Calculated properties

- cubic spinel ZnIn₂O₄: r2SCAN+rVV10 V/N 12.6 Å³ per atom
- BaZn₂As₂ [P3̄m1]: r²SCAN bulk modulus K 58 GPa